DFT results

When Na4CuO3 (Cc, No. 9) is calculated with r²SCAN+U, the volume is 14.4 Å³ per atom.
When a (210)-oriented CrGe surface (P213, No. 198) is calculated with r²SCAN, the surface energy is 1.14 J/m².